{"formula": "bare W(110) versus 4H-SiC(0001), with one H on each top Si atom", "case": "initial uptake of tetrakis(dimethylamido)hafnium with no inhibitor, precursor at 10 Pa", "xc": "transition-state theory on optB88-vdW//r2SCAN+rVV10 (no better than guessing on published processes)", "remark": "r2SCAN+rVV10 missed its lab check on sticking probabilities; first steps on ideal surfaces, not a film's selectivity; this approach missed its lab check on selectivity; uptake on H-terminated SiC is rough; uptake on W(110) may be too high", "log10 of the uptake rate on W(110) over that on H-terminated SiC (150 °C)": 12.3, "log10 of the uptake rate on W(110) over that on H-terminated SiC (250 °C)": 11.8, "log10 of the uptake rate on W(110) over that on H-terminated SiC (350 °C)": 11.3}